Crystal  Case  Functional  Remark  Result
EtSH adsorbed on Si(111), with one CH3 on each top Si atom  adsorbed without dissociation, 0.87/nm²  r2SCAN+rVV10  -  Q_Bader(adsorbate), net 0.00 e; adsorption-induced vacuum level shift 0.18 eV
ZrCp(NMe2)3 adsorbed on amorphous SiO2 with 4.1 Si-CH3 per nm²  adsorbed without dissociation, 0.69/nm²  r2SCAN+rVV10  one small patch, and a learned potential made the glass  Q_Bader(adsorbate), net 0.02 e; adsorption-induced vacuum level shift 0.13 eV
CHCHCCH₂O* on Ru(101̄5)  -  rev-vdW-DF2  -  adsorbate net charge from Bader charge analysis -1.12 e; change in work function due to adsorption of one adsorbate per 1.35 nm² -0.29 eV; largest harmonic frequency of the adsorbed species 2975 cm^-1
Mo(CO)₆ adsorbed on the clean Si-Co-Si-terminated CoSi₂(111) surface  adsorbed without dissociation, 0.91/nm²  r2SCAN+rVV10  at best metastable, as a reacted form is lower in r2SCAN+rVV10  Q_Bader(adsorbate), net -0.74 e; ΔΦ -0.58 eV
Al(CH₃)₃F* on RuAl(100) (Al-terminated) with 16.7 F per nm² pre-adsorbed  lateral cell area: 1.07 nm²  rev-vdW-DF2  the surface itself rearranges; an adsorbed state may be short-lived; the search may have missed a lower arrangement of the layer  adsorbate net charge from Bader charge analysis -0.52 e; Δφ on adsorption -0.04 eV; largest harmonic frequency of the adsorbed species 3026 cm^-1
BMe3 adsorbed on bare NiAl(110)  adsorbed without dissociation, 1.08/nm²  r2SCAN+rVV10  -  Q_Bader(adsorbate), net -0.06 e; ΔΦ -0.19 eV
CH₂C(ads) on TiN(100) with N/Ti termination  -  rev-vdW-DF2  -  adsorbate net charge from Bader charge analysis -0.22 e; change in work function due to adsorption of one adsorbate per 1.07 nm² 0.21 eV; largest harmonic frequency of the adsorbed species 3099 cm^-1
ZrCp(NMe2)3 adsorbed on fluorinated monoclinic HfO2(001), with 7.6 bridging F per nm²  adsorbed without dissociation, 0.95/nm²  r2SCAN+rVV10  one of several forms of this termination; the surface is metastable, as it has a lower form  Q_Bader(adsorbate), net 0.27 e; adsorption-induced vacuum level shift -1.21 eV
Co(CO)₃(NO) on Ir(111) bearing a (2×2) quarter layer of O at fcc sites  adsorbed without dissociation, 0.98/nm²  r2SCAN+rVV10  partly dissociated, with a bond stretched by over 18%; at best metastable, as a reacted form is lower in r2SCAN+rVV10  Q_Bader(adsorbate), net -0.29 e; ΔΦ -0.18 eV
O2 adsorbed on fluorinated wurtzite ZnO(10-10), with 11.9 F per nm²  coverage 0.75 per nm², intact  r2SCAN+rVV10  the surface is metastable, as it has a lower form  Q_Bader(adsorbate), net 0.00 e; adsorption-induced vacuum level shift -0.04 eV; absolute net spin population of the adsorbate from Hirshfeld analysis 1.98 μ_B
ZnMe2 adsorbed on amorphous InGaZnO4 with 6.9 OH per nm²  adsorbed without dissociation, 0.86/nm²  r2SCAN+rVV10  one small patch, and a learned potential made the glass; the surface is metastable, as it has a lower form  Q_Bader(adsorbate), net -0.01 e; adsorption-induced vacuum level shift 0.04 eV
CH₂CH₂I* on Mo(110)  -  rev-vdW-DF2  some starts fell apart, so it may be short-lived  adsorbate net charge from Bader charge analysis -0.57 e; change in work function due to adsorption of one adsorbate per 1.12 nm² 0.24 eV; largest harmonic frequency of the adsorbed species 3061 cm^-1
adsorbed WF₂ on Si-terminated tetragonal WSi₂(112)  -  rev-vdW-DF2  some starts fell apart, so it may be short-lived  adsorbate net charge from Bader charge analysis -0.12 e; change in work function due to adsorption of one adsorbate per 1.24 nm² 0.70 eV; largest harmonic frequency of the adsorbed species 574 cm^-1
COOH* on Rh(211)  -  rev-vdW-DF2  -  adsorbate net charge from Bader charge analysis -0.26 e; change in work function due to adsorption of one adsorbate per 1.07 nm² 0.18 eV; largest harmonic frequency of the adsorbed species 3567 cm^-1
Ti(N(CH3)2) adsorbed on Si-terminated C54-TiSi2(111)  -  rev-vdW-DF2  -  adsorbate net charge from Bader charge analysis 0.94 e; change in work function due to adsorption of one adsorbate per 1.36 nm² -0.54 eV; largest harmonic frequency of the adsorbed species 3015 cm^-1
Si₃H₈ adsorbed on (112)-oriented, Si-terminated tetragonal MoSi₂ after prior adsorption of 12.1 O atoms/nm²  lateral cell area: 1.24 nm²  rev-vdW-DF2  the surface itself rearranges; the layer has a lower arrangement that the search missed; may include a further rebuilding of the surface  adsorbate net charge from Bader charge analysis 0.09 e; Δφ on adsorption -0.78 eV; largest harmonic frequency of the adsorbed species 2185 cm^-1
BuPO3H2 adsorbed on amorphous Al2O3 with 7.2 OH per nm²  adsorbed without dissociation, 0.45/nm²  r2SCAN+rVV10  one small patch, and a learned potential made the glass; the surface is metastable, as it has a lower form  Q_Bader(adsorbate), net -0.10 e; adsorption-induced vacuum level shift -0.27 eV
adsorbed Ta(NH₂)F₅ on ε-TaN(101̄1) (N termination)  -  rev-vdW-DF2  a bond is so stretched that an adsorbate may be little more than its pieces; some starts fell apart, so it may be short-lived  adsorbate net charge from Bader charge analysis -1.09 e; change in work function due to adsorption of one adsorbate per 1.12 nm² 0.37 eV; largest harmonic frequency of the adsorbed species 3459 cm^-1
BCl₃/Co(0001), clean surface  adsorbed without dissociation, 1.19/nm²  r2SCAN+rVV10  at best metastable, as a reacted form is lower in r2SCAN+rVV10  Q_Bader(adsorbate), net -0.72 e; ΔΦ -0.25 eV; absolute net spin population of the adsorbate from Hirshfeld analysis 0.02 μ_B
AlMe2Cl adsorbed on bare Cu2O(111)  coverage 0.81 per nm², intact  r2SCAN+rVV10  the surface is metastable, as it has a lower form; at best metastable, as a reacted form is lower in r2SCAN+rVV10  Q_Bader(adsorbate), net 0.30 e; adsorption-induced vacuum level shift -0.36 eV
adsorbed Al(CH₃)₃Br on Al-terminated Al₃Ta(110)  -  rev-vdW-DF2  -  adsorbate net charge from Bader charge analysis -0.86 e; change in work function due to adsorption of one adsorbate per 1.4 nm² 0.61 eV; largest harmonic frequency of the adsorbed species 3019 cm^-1
BF3 adsorbed on fluorinated rutile TiO2(110), with 5.2 terminal F and 5.2 bridging F per nm²  coverage 0.87 per nm², intact  r2SCAN+rVV10  the surface is metastable, as it has a lower form  Q_Bader(adsorbate), net -0.01 e; adsorption-induced vacuum level shift 0.12 eV
SiMe3(NHSiMe3) adsorbed on diamond(100)-(2×1), with one H on each dimer atom  coverage 0.99 per nm², intact  r2SCAN+rVV10  -  Q_Bader(adsorbate), net -0.01 e; adsorption-induced vacuum level shift 0.08 eV
Hf(cyclo[C(CH2)CHCHCHCH]) adsorbed on Si-terminated HfSi(210) (axes b < c < a)  -  rev-vdW-DF2  -  adsorbate net charge from Bader charge analysis 0.38 e; change in work function due to adsorption of one adsorbate per 1.07 nm² -0.38 eV; largest harmonic frequency of the adsorbed species 3149 cm^-1
atomic H adsorbed on hydroxylated monoclinic ZrO2(-111), with 4.5 bridging OH per nm²  coverage 0.75 per nm²  r2SCAN+rVV10  a bond of the surface opens  Q_Bader(adsorbate), net 0.61 e; adsorption-induced vacuum level shift 0.03 eV; absolute net spin population of the adsorbate from Hirshfeld analysis 0.02 μ_B
SiBr2I adsorbed on Si-terminated ZrSi2(021) (axes c < a < b)  -  rev-vdW-DF2  -  adsorbate net charge from Bader charge analysis -0.59 e; change in work function due to adsorption of one adsorbate per 0.92 nm² -0.42 eV; largest harmonic frequency of the adsorbed species 420 cm^-1
B2H6 adsorbed on hydroxylated bixbyite Y2O3(111), with 3.1 bridging OH per nm²  coverage 0.52 per nm², intact  r2SCAN+rVV10  at best metastable, as a reacted form is lower in r2SCAN+rVV10  Q_Bader(adsorbate), net -0.08 e; adsorption-induced vacuum level shift 0.10 eV
O₃/Pd(111), clean surface  adsorbed without dissociation, 0.95/nm²  r2SCAN+rVV10  at best metastable, as a reacted form is lower in r2SCAN+rVV10  Q_Bader(adsorbate), net -0.75 e; ΔΦ 0.40 eV
Mo(NMe2)4 adsorbed on bare Cu(111)  adsorbed without dissociation, 0.67/nm²  r2SCAN+rVV10  -  Q_Bader(adsorbate), net 0.14 e; ΔΦ -1.52 eV; absolute net spin population of the adsorbate from Hirshfeld analysis 1.07 μ_B
ClF₃ on beta-Si₃N₄ (0001) having 6.0 NH₂/nm² plus 6.0 NH/nm²  adsorbed without dissociation, 0.67/nm²  r2SCAN+rVV10  at best metastable, as a reacted form is lower in r2SCAN+rVV10  Q_Bader(adsorbate), net -0.51 e; adsorption-induced vacuum level shift 1.21 eV
adsorbed SiCH₃ on Si-terminated NiSi₂(111)  -  rev-vdW-DF2  -  adsorbate net charge from Bader charge analysis 0.25 e; change in work function due to adsorption of one adsorbate per 1.15 nm² -0.35 eV; largest harmonic frequency of the adsorbed species 3039 cm^-1
acetylacetone (enol) adsorbed on bare bixbyite In2O3(111)  adsorbed without dissociation, 0.56/nm²  r2SCAN+rVV10  at best metastable, as a reacted form is lower in r2SCAN+rVV10  Q_Bader(adsorbate), net -0.16 e; adsorption-induced vacuum level shift -0.19 eV